Formula; Case; Theory; Remark; C 1s BE (vs. E_vac of the adsorbate-free surface, one-point calibration to experiment) [eV]
a-SiO2 (4.1 OH/nm²); "C atom (in a molecule with no bond to the surface; bonded to 3 H and C; one of 2 alike) of intact adsorbed 3-hexyne, adsorbate coverage of 0.69 per nm²"; r²SCAN ΔSCF on r²SCAN+rVV10 geometries; "its lab check passed, but had no case like this; one small patch, and a learned potential made the glass; the surface is metastable, as it has a lower form"; 290.27